Within r2SCAN+rVV10, HF/β-Si3N4(0001) (adsorbed amount 2.7 nm⁻², surface groups before adsorption: 6.0 F/nm² and 6.0 NH/nm²) (1.50 nm^2 surface supercell) (remark: a rebuilt layer, which a real surface needn't reach; from a provisional projection) is found to have a mean F-Si ICOHP (added F bonded to 1 Si) of -8.46 eV and a mean F-Si bond order ICOBI (added F bonded to 1 Si) of 0.62.
α-cristobalite SiO2(101) with 4.9 single silanols per nm², after replacing 3.7 OH per nm² by F (1.63 nm^2 surface supercell) was studied in r2SCAN+rVV10 (remark: from a provisional projection), where its mean F-Si ICOHP (added F bonded to 1 Si) equals -9.15 eV and its mean F-Si bond order ICOBI (added F bonded to 1 Si) equals 0.68.
Within r2SCAN+rVV10, H-terminated Si(110) (one H per top Si atom) with 0.8 HF per nm² adsorbed (1.25 nm^2 surface supercell) (remark: a rebuilt layer, which a real surface needn't reach; from a provisional projection) is found to have a mean F-Si ICOHP (added F bonded to 1 Si) of -7.98 eV and a mean F-Si bond order ICOBI (added F bonded to 1 Si) of 0.64.
Within r2SCAN+rVV10, OH-terminated 4H-SiC(0001) (one OH per surface Si) with 1.0 OH/nm² replaced by F (0.98 nm^2 surface supercell) (remark: from a provisional projection; on the hexagonally stacked one of this polytype's two terraces; the starting surface has a lower form) is found to have a mean F-Si ICOHP (added F bonded to 1 Si) of -8.53 eV and a mean F-Si bond order ICOBI (added F bonded to 1 Si) of 0.64.